Simulation summary

According to GAM, a (101)-oriented IrIn2 surface in I4/mcm (12.8 Å film) (remark: doubtful: it includes the strain energy of another functional's geometry) has a surface energy of 0.95 J/m2. According to hybrid DFT (HSE06), Ga4N2AsSb in P-4m2 (remark: doubtful) has a density of states within about 0.4 eV of the Fermi level of 0.157 states/eV per atom. At the SevenNet-l3i5 (machine-learned potential) level, Y6Mg3ZnGa2 in Cm shows an energy of formation of -0.34 eV/atom. According to TM, NbIr in Pmma (remark: doubtful: it includes the strain energy of another functional's geometry) has an energy of formation of -0.53 eV/atom. At the DFT (r2SCAN) level, Cu substituting for Au in La2Au in Pnma (1 in 8) shows a substitution energy of 1.58 eV. According to BEEF-vdW, TaCo2Ni in P4/mmm has a density of states within about 0.4 eV of the Fermi level of 0.634 states/eV per atom, a spin polarisation near the Fermi level of -43.78 % and a largest spin moment on one atom of 0.439 μB. At the DFT (r2SCAN) level, I_S in 2H beta-CuCNS (1 in 8) shows a substitution energy of 2.20 eV. At the r2SCAN+D3(BJ)-ATM level, neutral V_O (site 2 of 3) in BaScAsO5 in C2/c (32-atom cell, from the pure elements) shows a defect formation energy of 3.13 eV. At the hybrid DFT (HSE06) level, a slab cut parallel to the (11-20) plane of PtNiO2 (about 7 Å thick (on the ordered crystal's own axes)) (remark: not the ground state) shows a density of states within about 0.2 eV of the Fermi level of 0.199 states/eV per atom and a largest spin moment on one atom of 1.526 μB. According to DFT-PBEsol, CaLaCuGa in F-43m has a bulk modulus of 53 GPa. At the hybrid DFT (HSE06) level, the (001) surface of Au4Ag3In2 in C2/m (8.4 Å film) shows a work function of 4.30 eV. According to PET-OMAD-S+D3(BJ) (machine-learned potential), wurtz-stannite AgCd2GaSe4 in Pmn21 has a bulk modulus of 59 GPa. According to DFT-PBEsol, a (11-20)-oriented CoCu3 surface in P-6m2 (3.7 Å film) has a surface energy of 2.11 J/m2. At the DFT (r2SCAN) level, a sheet of SnSe5 in C2/m (1 layer) shows an electron affinity of 5.14 eV. At the HISS level, the (11-20) surface of MgB in R-3m (4.7 Å film) shows a work function of 3.87 eV. At the DFT (LDA) level, a (110)-oriented RbUAuTe3 surface in Cmcm (12.5 Å film) shows a work function of 4.28 eV. At the B3PW91 level, Se_S (site 1 of 3) in Ge2Sb4S3Te5 in Cm (1 in 9) (remark: doubtful) shows a calculated widest gap near the Fermi level of 0.440 eV and a calculated gap between filled and empty levels of 0.440 eV. At the DFT (r2SCAN) level, neutral Sc_Mn in ScMnAl in Imma (36-atom cell) shows a density of states within about 0.4 eV of the Fermi level of 0.899 states/eV per atom, a spin polarisation near the Fermi level of -36.43 %, a net spin moment of the cell of 25.24 μB and a largest spin moment on one atom of 3.079 μB. According to HISS, a two-dimensional (2D) nanosheet of In2Ga2Se5Te in Cm (1 layer) (remark: doubtful) has an ionization energy of 6.44 eV. According to BLYP, Al_Ni in ZrNiSi2 in Cmcm (1 in 8) (remark: doubtful: it includes the strain energy of another functional's geometry) has a substitution energy of 2.86 eV. According to HISS, the (110) surface of half-Heusler MgPdSb in F-43m (6.6 Å film) has a density of states within about 0.2 eV of the Fermi level of 0.593 states/eV per atom. According to hybrid DFT (HSE06), a (001)-oriented Pb5Se4Te surface in Immm (10.9 Å film) has an electron affinity of 4.29 eV. According to vdW-DF-C09, Zn substituting for Ga in BaGaBO3F2 in P63/m (1 in 6) has a net spin moment of the cell of 1 μB and a largest spin moment on one atom of 0.142 μB. At the PET-OMAD-S (machine-learned potential) level, a (10-10)-oriented Pd3AgCu2 surface in P-3m1 (4.7 Å film) shows a surface energy of 1.70 J/m2. According to MVS, La2AgSi3 in P-6m2 has a density of states within about 0.2 eV of the Fermi level of 0.486 states/eV per atom. According to PET-OMAD-S (machine-learned potential), BeMg2TeSeS in Cm has a shear modulus (Hill average) of 18.45 GPa, a Young's modulus (Hill average) of 49.27 GPa, a highest zone-centre vibration of the computed cell of 524.2 cm⁻¹, an energy of mixing from BeMg2Te2Se and BeMg2SeS2 in the Cm structure of -16.86 meV/atom, a Poisson's ratio (Hill average) of 0.336 and a longitudinal speed of sound in a polycrystal of 4.633 km/s. At the DFT (r2SCAN) level, neutral V_Bi in Ca2BiAs in P4/mmm (32-atom cell) shows a mean outward shift of the defect site's first shell of neighbours of 0.022 Å and a largest shift of a host atom of 0.226 Å. According to DFT (r2SCAN), Sr4MnRe3Si4 in I-42m (remark: not the ground state) has an energy of formation of -0.31 eV/atom. According to GFN1-xTB (tight binding), In2Al3GaP4As2 in C2 has a bulk modulus of 69 GPa. At the DFT (r2SCAN) level, Cu11In9 in P2/m shows a lattice constant a of 7.358 Å, a lattice constant b of 4.342 Å and a lattice constant c of 10.40 Å. According to DFT-PBEsol, a (110) film of YAuCuIn (about 10 Å thick, with Cd for the outermost Au) has a mean distance to the nearest neighbour of 2.854 Å, a height between the outermost atoms of 8.494 Å and a distance from a replaced site to the nearest atom of the rest of the film of 2.902 Å. At the MACE-MPA-0 (machine-learned potential) level, Zr3Pd2NiAl3 in P-62m (remark: doubtful: it relaxed to a cell whose proportions differ from the given one's by over 8%) shows an elastic constant C44 of 65.24 GPa, a highest zone-centre vibration of the computed cell of 295.6 cm⁻¹, a Poisson's ratio (Hill average) of 0.363, a longitudinal speed of sound in a polycrystal of 5.128 km/s, a transverse speed of sound in a polycrystal of 2.381 km/s and an elastic Debye temperature of 308.8 K.